Calculated properties

- quartz (SiO2) (space group P3_221, trigonal), nitrogen dopant on an oxygen site (N_O), charge 0, spin 1/2, about C1 symmetry, nucleus: O with 2 Si at 1.61 to 1.62 Å, 2.67 Å from the atom with the most spin: r2SCAN on HSE06 geometries quadrupole coupling eQVzz/h of ¹⁷O -4.89 MHz, net spin on the atom (in its Voronoi cell) 0.022 electrons
- monoclinic HfO2 (space group P2_1/c, monoclinic), vacancy–hydrogen defect pair (V_O–H_i), charge -2, spin 1/2, on the O site with 4 Hf at a mean 2.20 Å, about C1 symmetry, nucleus: O with 4 Hf at 2.11 to 2.27 Å, 2.27 Å from the atom with the most spin: r2SCAN on HSE06 geometries (remark: the sign means little, as η is near 1) quadrupole coupling eQVzz/h of ¹⁷O -0.49 MHz